First-principles data

DyFe2Co9 (P4/mbm) by r2SCAN meta-GGA (remark: 4f moments left out) → largest site-resolved magnetic moment 3.13 μ_B, saturation magnetization 1.64 T, absolute value of the spin polarization at E<sub>F</sub> 68 %, magnetic energy difference ΔE = E<sub>other</sub> − E<sub>FM</sub> (lowest-energy other order) 114 meV per magnetic atom
MgPdSn (R-3m) by r2SCAN meta-GGA → intermediate principal plasma energy normalized to the largest 1, solar absorptivity of a planar surface 36 %, daylight transmittance at a film thickness of 10 nm 36 %, plasmonic quality factor −ε<sub>1</sub>/ε<sub>2</sub> at 633 nm 0.60, reflectivity at 633 nm 66 %, reflectance difference between polarizations at 633 nm 9 points
La<sub>12</sub>TiV<sub>13</sub>O<sub>42</sub> (P1) by r2SCAN meta-GGA → shear elastic modulus 91 GPa, Young's modulus E 234 GPa
NaLaAuBi (F-43m) by r²SCAN+rVV10 → calculated direct gap E<sub>g</sub>^dir 0.59 eV
ZnHf<sub>2</sub>Se<sub>4</sub> (Fd-3m) by r2SCAN meta-GGA → photon-energy span of the optically clear window above the lowest-lying plasmon mode 0.00 eV, width of the hyperbolic energy window 0.00 eV, chroma C* 22, CIELAB lightness 50, a* (redness/greenness) -5, color coordinate b* -21
YSbO<sub>4</sub> (C2/c) by HSE06 hybrid DFT → calculated band-gap energy 4.1 eV
SrMg(TeO3)2 (P21/c) by DD-RSH-CAM with spin-orbit coupling → calculated DD-RSH-CAM minimum direct gap minus fundamental gap 0.00 eV
Fe<sub>5</sub>TiO<sub>8</sub> (R-3m) by r2SCAN meta-GGA → calculated band-gap energy 0.0 eV
NaYCd<sub>2</sub>Te<sub>2</sub>Se<sub>2</sub>(01-14) surface (P-3m1) by r²SCAN+rVV10 → γ<sub>surf</sub> 0.5 J/m²
K<sub>3</sub>VO<sub>4</sub> (P2<sub>1</sub>3) by HSE06 hybrid DFT → calculated band-gap energy 5.8 eV
NaIn<sub>5</sub>Te<sub>8</sub>(112) surface (I-4m2) by r²SCAN+rVV10 (remark: may be polar) → γ<sub>surf</sub> 0.5 J/m²
BaHg<sub>3</sub>Ti<sub>4</sub>O<sub>12</sub> (Im-3) by r²SCANh, of the electrons alone, at long wavelengths → optical birefringence 0.000, refractive index n 2.587
SnS2 (Fd-3m) by AMSET without the carriers' screening of phonons (r²SCAN's bands fitted to HSE06's, with spin-orbit coupling) → ratio of POP to total scattering rate for holes in the pristine crystal at T = 900 K 91 %, AMSET p-type PF_best/PF_worst at 900 K and the optimal doping for the best axis 1.0, doping-optimised p-type AMSET power factor along the most favourable axis at 900 K 17.1 μW/(cm K²), AMSET electrical conductivity at 900 K for a hole concentration of 10¹⁹ cm⁻³ 3 S/cm, hole mobility at p = 10¹⁹ cm⁻³ and 900 K (AMSET) 2 cm²/(V s)
Ag2Au2SiSe4 (C2), temperature: 900, bands: hse06, carriers: holes, doping: 19 by strained cells' levels (r²SCAN, without spin-orbit coupling) → valence-band deformation potential 2.7 eV
TiVH<sub>3</sub> (R3m) by r2SCAN meta-GGA → magnetic moment per atom 0.0 μ_B/atom
LiCu<sub>3</sub>(221) surface (Pm-3m) by r2SCAN meta-GGA → γ<sub>surf</sub> 1.4 J/m²
AgScO<sub>2</sub> (Pna2<sub>1</sub>) by r2SCAN meta-GGA → E<sub>form</sub> -2.3 eV per atom
(PH<sub>4</sub>)Cl·3HF (P1) by r²SCAN+rVV10 → Young's modulus E 13 GPa
YZnAsO (R-3m) by HSE06 with spin-orbit coupling where it matters, at 300 K → conduction-band DOS effective mass from HSE06 0.40 m_e
PaOs<sub>3</sub>B(110) surface (Pm-3m) by r²SCAN+rVV10 → work function φ 4.5 eV
LaLu3Pd2 (P4/mmm) by r2SCAN meta-GGA → cell volume per atom 25 A^3/atom
Ti7N6 (R-3), spin-orbit: if heavy by r2SCAN meta-GGA → logarithmic moment ω<sub>log</sub> of the Eliashberg spectral function at the r2SCAN level, after any spin-orbit correction 39.2 meV, defect-free London length λ<sub>L</sub> calculated with r2SCAN, including the spin-orbit correction if any 67 nm, ξ<sub>0</sub> (clean limit, r2SCAN + any SOC correction) 477 nm, λ<sub>ep</sub>⟨(ħω)²⟩ in r²SCAN, including any correction for spin–orbit coupling 889 meV²
alpha-MoSi<sub>2</sub> by phonons alone in r²SCAN, at 300 K → electronic mean free path ℓ at T = 300 K from r²SCAN, with any spin–orbit coupling correction included 42.1 nm, phonon-limited electrical resistivity at 300 K (r2SCAN, including any spin-orbit correction) 14.59 μΩ·cm
Bi<sub>2</sub>RuTe<sub>4</sub>(0001) surface (R-3m) by r²SCAN+rVV10 → IP 4.1 eV